Simulation summary

ZnPdSc(130) surface (Cmcm) by the study of adsorption in HSE06 (starting from r2SCAN's structures) -> energy of adsorption of CH3 from the Heyd–Scuseria–Ernzerhof (HSE06) functional 0.32 eV